compound & space group & system & theory & remark & substitution energy E$_{sub}$ [eV] \\
\hline
HfZr$_2$MoC$_4$ & P-1, triclinic & Ge$_{\mathrm{C}}$ (next to 2 Hf, 1 Mo and 3 Zr), sublattice concentration 1/16 & r²SCAN+SOC & doubtful: it includes the strain energy of another functional's geometry & 3.2 \\
rock salt aluminum nitride & - & B$_{\mathrm{Al}}$, sublattice concentration 1/16 & BEEF-vdW & doubtful: it includes the strain energy of another functional's geometry & 3.2 \\